Calculated properties

Formula; Case; Theory; Quadrupole coupling eQVzz/h of ³⁵Cl [MHz]; Field-gradient asymmetry η; Net spin on the atom (in its Voronoi cell) [electrons]; Net s spin on the atom (in its PAW sphere) [electrons]; Net p spin on the atom (in its PAW sphere) [electrons]; Net d spin on the atom (in its PAW sphere) [electrons]
4H-SiC; chlorine–vacancy complex (Cl(C)–Va(Si)), 4H polytype, charge +1, spin 1, on the hexagonal site of Si and the quasi-cubic site of C, about Cs symmetry, nucleus: Cl with 3 Si at 2.26 to 2.29 Å, part of the defect, 3.05 Å from the atom with the most spin; HSE; 20.7; 0.03; 0.021; -0.002; 0.003; 0.005